DFT results

Within MACE-MPA-0 (machine-learned potential), cubic BaCd (Pm-3m) is found to have a volume of 38.3 Å³ per atom.
Y3AlO6 (R3) (-3.6% uniaxial strain along [11-20]) was studied in DFT (PBE), where its calculated band gap equals 4.78 eV.
A sheet of WSSe was studied in r2SCAN meta-GGA (remark: doubtful), where its electron affinity equals 3.49 eV.
monoclinic H4CoO2BrCl (Cm) ((110)-layered antiferromagnetic order) was studied in DFT (PBE), where its magnetic moment equals 0.00 μB per atom.